Calculated properties

Calculations on V_Hg in Hg2CdTe3 [Cc, No. 9] (4a site at (0, 0.08, 0)) with r2SCAN+rVV10 with HSE06 band edges (remark: further charges may be stable) yield a transition level above valence band (0/-2) of 0.12 eV and a transition level below conduction band (0/-2) of 0.36 eV.
With HSE06, we obtain for interstitial Cr in Dy2O3 [Ia-3] (remark: further charges may be stable; 4f levels left out) a transition level above valence band (+1/0) of 4.71 eV and a transition level below conduction band (+1/0) of 0.78 eV.